{"compound": "GaN", "system": "calcium–scandium defect pair (Ca_Ga–Sc_Ga), charge 0, spin 1/2, about C1 symmetry, nucleus: Ga with 4 N at 1.92 to 1.96 Å, 1.96 Å from the atom with the most spin, the lower in isotropic coupling's size of 2 such", "method": "PBEsol on HSE06 geometries", "remark": "the isotropic part lacks core polarization", "Fermi contact term for ⁶⁹Ga [MHz]": -56.0, "dipolar hyperfine coupling T(⁶⁹Ga) (A∥ = A_iso + 2T) [MHz]": 2.36}
{"compound": "monoclinic Ga2O3", "system": "vanadium-on-gallium substitution, charge +1, spin 1/2, on the Ga site with 6 O at a mean 2.00 Å, about Cs symmetry, nucleus: Ga with 4 O at 1.83 to 1.88 Å, 3.47 Å from the atom with the most spin, mean of 2 alike", "method": "PBEsol on HSE06 geometries", "remark": "the isotropic part lacks core polarization", "Fermi contact term for ⁶⁹Ga [MHz]": 7.73, "dipolar hyperfine coupling T(⁶⁹Ga) (A∥ = A_iso + 2T) [MHz]": 0.65}
{"compound": "GaAs", "system": "gallium–vacancy defect pair (Ga_As–V_As), charge +2, spin 1/2, about Cs symmetry, nucleus: Ga with 4 As at 2.45 to 2.47 Å, 6.15 Å from the atom with the most spin, mean of 2 alike", "method": "PBEsol on HSE06 geometries", "remark": "probably depends on the cell's size; the isotropic part lacks core polarization", "Fermi contact term for ⁶⁹Ga [MHz]": 20.7, "dipolar hyperfine coupling T(⁶⁹Ga) (A∥ = A_iso + 2T) [MHz]": 5.73}